First-principles data

1. TiMoN2 (11-20) (P-6m2, #187), 4.3 Å thick film: DFT (LDA) density of states N(E) averaged over approximately E_F ± 0.2 eV 0.701 states/eV per atom
2. LiHg3 (P63/mmc), neutral B interstitial, under +1.2% of biaxial strain in the (0001) plane, 24-atom cell, Hg-rich: DFT-PBEsol (remark: doubtful) formation enthalpy 2.64 eV
3. PbSnS2 (Amm2, #38), neutral S antisite on the Pb site (SPb), 24-atom simulation cell: DFT-r2SCAN cell spin magnetic moment 2 Bohr magnetons, highest spin magnetic moment among all atomic sites 0.624 Bohr magnetons
4. TiNbC2 (10-10) (R-3m, #166), 3.6 Å thick film: DFT-PBEsol surface energy per unit area 3.14 J m-2
5. MgAg2Cd (110) (Fm-3m, #225), 4.7 Å thick film: DFT (LDA) WF 4.01 eV
6. ScIn3N4 (Pm-3m, #221): DFT-r2SCAN arithmetic mean of the Voigt and Reuss shear moduli 114.6 GPa, E_VRH 287.1 GPa, ΔE_mix vs. Fm-3m InN and Fm-3m ScN 46.27 meV atom⁻¹, VRH Poisson's ratio 0.253, polycrystalline P-wave velocity 6.817 km/s, polycrystalline shear wave velocity 3.921 km/s
7. Ta2PdS6 (C2/m, #12), 2D sheet, 2-layer: PBE+D3(BJ) nearest-neighbor distance averaged over all atoms 2.403 Å, height difference Δz between the highest and lowest atoms 9.394 Å, avg. interlayer spacing 5.740 Å
8. Mg2TiGeO6 (R3), neutral Cu interstitial, 40-atom cell: DFT-r2SCAN maximum atomic displacement in the host lattice 0.299 Å
9. 1T-TiSe2, 2D sheet, 2-layer: DFT (LDA) WF 5.49 eV
10. CdSiMoO6 (P312, #149), neutral Mo interstitial (Mo_i), 27-atom supercell, elemental reference states: DFT-r2SCAN (remark: doubtful: it includes the strain energy of another functional's geometry) formation enthalpy 1.51 eV
11. SnGeSi6 (P-42m, #111): DFT-PBEsol cell parameter a 5.595 Å, unit-cell edge length c 5.600 Å
12. TiTaC2 (11-20) (R-3m, #166), 9.3 Å thick film: DFT-PBEsol surface energy per unit area 3.91 J m-2